Computed values

| Compound | System | Functional | Result |
|---|---|---|---|
| gaseous Ru(C5H4Br)(C5H5) (C5H4Br has SMILES Brc1ccc[cH-]1) | from the crystal with space group P21/m, 2 formula units per primitive cell | rev-vdW-DF2 | μ 1.87 D; lowest harmonic wavenumber 25 cm^-1; average Ru–C bond length 2.181 Å |
| gaseous W(NH2NH)(OH)Cl4 | - | ωB97X-D3(BJ) | μ 4.19 D |
| gaseous NHF | name: fluorohydridonitrogen | ωB97M-V without VV10//ωB97X-D3(BJ) | dipole moment μ 1.67 D |
| gaseous B(NEt2)3 | - | PBE0-D3(BJ) | molecular dipole moment 0.00 D; energy of the highest-lying occupied molecular orbital -5.81 eV; theoretical HOMO-LUMO energy gap 5.52 eV; zero-point correction 1116.4 kJ mol⁻¹; absolute entropy at 298 K (standard state) 601 J/(mol K); strongest IR band position (harmonic) 1468 cm^-1 |
| gaseous ReO3(OtBu) | - | PBE0-D3(BJ) | molecular dipole moment 5.13 D; energy of the highest-lying occupied molecular orbital -9.26 eV; theoretical HOMO-LUMO energy gap 6.83 eV; zero-point correction 357.1 kJ mol⁻¹; absolute entropy at 298 K (standard state) 439 J/(mol K); strongest IR band position (harmonic) 959 cm^-1 |
| gaseous CH2SiH3 | name: silylmethyl radical | ωB97M-V without VV10//ωB97X-D3(BJ) | dipole moment μ 0.67 D |
| free pair of neutral nitrogen and silicon atoms | lowest-energy state found, μ > 0 for Si(δ+) polarity | scalar-relativistic r²SCAN | permanent dipole moment (PDM) at R = 0.4 Å -2.55 D; permanent dipole moment (PDM) at R = 0.45 Å -2.66 D; permanent dipole moment (PDM) at R = 0.5 Å -2.64 D; permanent dipole moment (PDM) at R = 0.6 Å -2.45 D; permanent dipole moment (PDM) at R = 0.7 Å -2.19 D; permanent dipole moment (PDM) at R = 0.8 Å 0.25 D |
| gaseous RuOBr3 | name: tribromooxoruthenium | ωB97M-V without VV10//ωB97X-D3(BJ) | dipole moment μ 0.73 D |
| gaseous Ru(MeCp)(dmpd) | name: (2,4-dimethylpentadienyl)(methylcyclopentadienyl)ruthenium | ωB97M-V without VV10//ωB97X-D3(BJ) | dipole moment μ 1.22 D |
| gaseous Mo(tBu)F5 | - | PBE0-D3(BJ) | molecular dipole moment 3.98 D; energy of the highest-lying occupied molecular orbital -8.27 eV; theoretical HOMO-LUMO energy gap 3.96 eV; zero-point correction 351.4 kJ mol⁻¹; absolute entropy at 298 K (standard state) 463 J/(mol K); strongest IR band position (harmonic) 724 cm^-1 |
| gaseous CoCl2(py) | name: dichloro(pyridine)cobalt | ωB97M-V without VV10//ωB97X-D3(BJ) | dipole moment μ 8.06 D |
| an isolated pair of neutral B and Ca atoms | lowest electronic state found, positive if the Ca end is positive | scalar-relativistic r²SCAN | permanent dipole moment (PDM) at R = 0.1 Å 1.93 D; permanent dipole moment (PDM) at R = 0.125 Å 1.69 D; permanent dipole moment (PDM) at R = 0.15 Å 1.43 D; permanent dipole moment (PDM) at R = 0.2 Å 1.05 D; permanent dipole moment (PDM) at R = 0.25 Å 0.86 D; permanent dipole moment (PDM) at R = 0.3 Å 0.67 D |